Within DFT (r2SCAN), AlMoHf<sub>2</sub> in P4/mmm, No. 123 is found to have a quadrupole coupling size (Mo) of 4.12 MHz, a highest NQR line (Mo) of 1.24 MHz, a field gradient Vzz (Al) of -1.03 ×10²¹ V/m², a field gradient's asymmetry (Al) of 0.00, a quadrupole coupling size (Al) of 3.64 MHz and a highest NQR line (Al) of 1.09 MHz.

Zn<sub>11</sub>RhSc in C2/m, No. 12 was studied in DFT (r2SCAN) (remark: metallic, and in good metals electrons carry most of the heat), where its bulk over shear modulus equals 2.18, its longitudinal sound speed equals 4.77 km/s, its transverse sound speed equals 2.54 km/s, its mean sound speed equals 2.84 km/s, its Debye temperature equals 345 K and its minimum lattice thermal conductivity equals 0.91 W/(m K).

Within DFT (r2SCAN), WMgO<sub>4</sub> in P2/c, No. 13 is found to have an electrons per atom (filled shells, W 5d) of 3.0, a band centre from the valence band top (filled shells, W 5d) of -4.18 eV, an electrons per atom (filled shells, O 2p) of 5.0 and a band centre from the valence band top (filled shells, O 2p) of -2.36 eV.

Within DFT (r2SCAN), Rh<sub>3</sub>NbHf<sub>4</sub> in Pmmm, No. 47 is found to have a plasma frequency of 4.32 eV, a rms Fermi velocity of 4.78 ×10⁵ m/s, a resistivity times mean free path of 13.3 ×10⁻¹⁶ Ω m², a lowest plasma frequency of 2.98 eV, a highest plasma frequency of 5.56 eV and a resistivity times mean free path along best axis of 7.94 ×10⁻¹⁶ Ω m².

InNi<sub>2</sub>Ho<sub>2</sub> in Cmmm, No. 65 was studied in DFT (r2SCAN), where its shear modulus equals 40.5 GPa, its Young's modulus equals 105 GPa, its Poisson ratio equals 0.30, its density equals 9.43 g/cm³, its hydrostatic bulk modulus equals 87.1 GPa and its universal anisotropy index equals 0.85.

Mg3PdZn2 in P4/mmm was studied in DFT (r2SCAN), where its interband ε2 (3 eV) equals 5.5 and its interband ε2 (5 eV) equals 2.2.

ZnY<sub>6</sub>Se<sub>5</sub> in C2/m, No. 12 was studied in DFT (r2SCAN), where its energy of formation equals -1.79 eV/atom.

HoCsS<sub>2</sub> in P6<sub>3</sub>/mmc, No. 194 was studied in r2SCAN+rVV10, where its elastic constant (C11) equals 87.5 GPa, its elastic constant (C12) equals 29.3 GPa, its elastic constant (C13) equals 27.2 GPa, its elastic constant (C33) equals 97.3 GPa and its elastic constant (C44) equals 27.5 GPa.

Pd8SnBi2 in C2/m was studied in DFT (r2SCAN), where its absorption of a small sphere in water (400 to 700 nm) equals 19 μm²/μm³ and its absorption of a small sphere in water (700 to 1350 nm) equals 4.4 μm²/μm³.

Within r2SCAN+rVV10 shifted to the HSE06 gap, C<sub>8</sub>H<sub>16</sub>N<sub>4</sub>S<sub>2</sub> in C2/c, No. 15 is found to have a calculated onset above band gap of 0.05 eV, an onset of direct absorption at 10 per μm of 3.92 eV, a direct absorption at 589 nm of 0.00 per μm and an efficiency of an ideal solar cell 0.5 μm thick by direct absorption of 5.9 %.

Within r2SCAN+rVV10, Ba4SbAsI2 in P2/m is found to have a calculated band gap of 1.14 eV.

Within DFT (r2SCAN), WMg<sub>2</sub>Na<sub>2</sub>O<sub>6</sub> in C2/m, No. 12 is found to have a quadrupole coupling size (Mg) of 4.37 MHz, a highest NQR line (Mg) of 1.30 MHz, a field gradient Vzz (W) of 14.1 ×10²¹ V/m² and a field gradient's asymmetry (W) of 0.11.

Zn<sub>2</sub>CdBaF<sub>8</sub> in P-1, No. 2 was studied in hybrid DFT (HSE06), where its calculated band gap equals 6.10 eV.

Na4TlRh3O8 in R-3m was studied in DFT (r2SCAN), where its nearest neighbours (Rh–O) equals 2.08 Å, its nearest neighbours (Tl–O) equals 2.26 Å and its nearest neighbours (Na–O) equals 2.28 Å.

LaCaGe<sub>3</sub> in Cmcm, No. 63 was studied in DFT (r2SCAN), where its absorption of a small sphere in water (400 to 700 nm) equals 14 μm²/μm³ and its absorption of a small sphere in water (700 to 1350 nm) equals 6.9 μm²/μm³.

Within r2SCAN+rVV10, VNb<sub>2</sub>Se<sub>2</sub>S<sub>4</sub> in P3m1, No. 156 is found to have a hydrostatic bulk modulus of 33.2 GPa.

Within DFT (r2SCAN), Ni<sub>3</sub>Ba<sub>2</sub>As<sub>4</sub> in Fmmm, No. 69 (remark: metallic, and in good metals electrons carry most of the heat) is found to have a bulk over shear modulus of 2.55, a longitudinal sound speed of 3.29 km/s, a transverse sound speed of 1.67 km/s, a mean sound speed of 1.87 km/s, a Debye temperature of 197 K and a minimum lattice thermal conductivity of 0.46 W/(m K).

Sn<sub>4</sub>Pd<sub>4</sub>Sc<sub>3</sub> in Immm, No. 71 was studied in DFT (r2SCAN), where its calculated band gap with spin-orbit coupling equals 0.00 eV.

Cu3Ni2RhO6 in C2/m was studied in r2SCAN+U, where its states at the Fermi level per eV per atom of its element (Cu 3d) equals 0.33, its states at the Fermi level per eV per atom of its element (Ni 3d) equals 0.24, its states at the Fermi level per eV per atom of its element (Rh 4d) equals 1.06 and its states at the Fermi level per eV per atom of its element (O 2p) equals 0.32.

Within DFT (r2SCAN), V<sub>2</sub>La<sub>2</sub>N<sub>5</sub> in C2/m, No. 12 is found to have an interband ε2 (0.5 eV) of 1.1, an interband ε2 (0.75 eV) of 6.6, an interband ε2 (1 eV) of 6.4, an interband ε2 (1.25 eV) of 4.6, an interband ε2 (1.5 eV) of 3.7 and an interband ε2 (2 eV) of 3.5.

Within DFT (r2SCAN), Sn<sub>2</sub>RhMgLa in P4/nmm, No. 129 is found to have an electrons per atom (filled shells, La 5d) of 2.1, a band centre from the Fermi level (filled shells, La 5d) of -2.17 eV, an electrons per atom (filled shells, La 4f) of 0.2, a band centre from the Fermi level (filled shells, La 4f) of -1.41 eV, an electrons per atom (filled shells, Rh 4d) of 8.5 and a band centre from the Fermi level (filled shells, Rh 4d) of -2.37 eV.

Within DFT (r2SCAN), BaCu2Si2 in I4/mmm is found to have a wavelength (dip in reflectance) of 490 nm and a reflectance (dip in reflectance) of 37 %.

Within DFT (r2SCAN), IrBa<sub>2</sub>Ge<sub>2</sub> in C2/m, No. 12 (remark: metallic, and in good metals electrons carry most of the heat) is found to have a bulk over shear modulus of 1.93, a longitudinal sound speed of 3.01 km/s, a transverse sound speed of 1.67 km/s, a mean sound speed of 1.86 km/s, a Debye temperature of 180 K and a minimum lattice thermal conductivity of 0.38 W/(m K).

Within DFT (r2SCAN), Cu3PO4 in P-43m is found to have a permittivity at 633 nm (ε1) of 4.5 and a permittivity at 633 nm (ε2) of 1.1.